Calculated properties

Task: estimate the LDA result for SnAl4 in I4/m.
Answer: formation energy from the elements 0.11 eV atom⁻¹

Q: What does PBEsol give for KHI2 in I4/mcm?
A: The volume is 33.6 Å³/atom.

Q: What does PBEsol give for KTlO2 in R-3m?
A: The volume is 15.6 Å³/atom.

Task: estimate the PBEsol result for MgLiNaSe2 in P3m1.
Answer: formation energy from the elements -1.21 eV atom⁻¹

Task: estimate the PET-OMAD-S (machine-learned potential) result for Be4Li2NaKSb2P2 in Cm.
Answer: volume 18.3 Å³/atom

Q: What does TM give for BaNi3Ag2 in P6/mmm (on the lattice of BaPt3Ag2)?
A: The near-Fermi-level density of states (DOS, window half-width ≈ 0.2 eV) is 0.919 states/eV per atom, the spin polarization near the Fermi level is -58.12 % and the largest local spin magnetic moment μ_spin is 0.275 Bohr magnetons.

Q: What does HISS give for In2NiY in Cmcm?
A: The near-Fermi-level density of states (DOS, window half-width ≈ 0.4 eV) is 0.347 states/eV per atom.

Task: estimate the HLE17 result for Cu7Zn in Fm-3m.
Answer: computed energy gap 0.00 eV

Task: estimate the PBEsol result for ScZrY2P2 in Immm ((001) biaxial strain, ε = -0.8%).
Answer: min. optical phonon freq. at Γ (imag. as negative) 123.9 cm⁻¹

Task: estimate the HSE06 result for PtPd2Ga in P4/mmm.
Answer: second-order elastic constant C13 173.0 GPa, second-order elastic constant C33 246.0 GPa, second-order elastic constant C44 80.85 GPa, Poisson's ratio ν_H in the Hill approximation 0.371, v_L (polycrystal) 4.439 km s⁻¹ and polycrystalline transverse sound velocity 2.012 km s⁻¹

Q: What does PET-OMat-S (machine-learned potential) give for YCu3Al2 in P6/mmm?
A: The second-order elastic constant C44 is 65.59 GPa, the Poisson's ratio ν_H in the Hill approximation is 0.251, the v_L (polycrystal) is 5.472 km s⁻¹, the polycrystalline transverse sound velocity is 3.156 km s⁻¹ and the Debye characteristic temperature from elastic data is 414.4 K.

Q: What does rVV10 give for Ta2SrSi2C in P4/mmm?
A: The near-Fermi-level density of states (DOS, window half-width ≈ 0.2 eV) is 0.434 states/eV per atom.